First-principles data

Q: What does transition-state theory on rev-vdW-DF2//r²SCAN+rVV10 give for H2 adsorbed on methylated amorphous SiO2 (a model of SiOCH), with 2.8 Si-CH3 and 1.4 OH per nm², carrying the product of O-H* + RuCpEt(CO)2 → O-RuEt(CO)2* + CpH (A = 1.45 nm², P = 10 Pa) (remark: not checked against measurements; one patch of a glass that a learned potential made; the adsorbed molecule has a nearly broken bond; the slab may have a lower form)?
A: The log10 of the equilibrium fractional coverage by the intact molecule, ignoring reactions (250 °C) is -11.5.